Calculated properties

[r2SCAN meta-GGA] SiGa (I4̄m2): formation energy = 0.36 eV/atom
[PET-OMat-S (machine-learned potential)] inverse Heusler GaFeTi₂: formation energy = -0.24 eV/atom
[PET-OMat-S+D3(BJ) (machine-learned potential)] PbZn3Se2Te2 (Pmm2): volume = 29.1 Å³/atom
[r2SCAN meta-GGA] TiIrSi (P-62m): density of states within about 0.2 eV of the Fermi level = 0.576 states/eV per atom
[HSE03] Ni₉Co₂Mn (P4/mmm): net magnetic moment = 1.25 μB/atom
[DFT-LDA] Zn₂CuBa (Cmcm), +1.5% uniaxial strain along [100]: density of states within about 0.2 eV of the Fermi level = 0.513 states/eV per atom
[r2SCAN meta-GGA] In₅Pt₂Hf₄ (P2/m), -1.5% biaxial strain in the (001) plane: longest distance from In to its first shell of neighbours = 3.432 Å, strain normal to the (001) plane = 1.358 %
[r2SCAN meta-GGA] TlAgNaPO₄ (I4̄), on the lattice of KNaTlPO4: mean electron effective mass = 0.66 m_e